Simulation summary

Calculations on Mg3CdRh4Ge2 [Cm] with PET-OMat-S (machine-learned potential) (remark: doubtful: the cell and its end members may not have kept one structure) yield an enthalpy of mixing ΔH_mix from the Immm end members Mg2Rh2Ge and Cd2Rh2Ge of 0.123 meV per atom.